Calculated properties

Task: estimate the DFT-r2SCAN result for Ni9Sb2As (P4/mmm).
Answer: heat of formation -0.09 eV/atom

Task: estimate the DFT-r2SCAN result for Sr2YbTaO6 (P2_1/c).
Answer: per-atom electron population of the occupied O(2p) states 5.1 and occupied O 2p band centre relative to the VBM -2.33 eV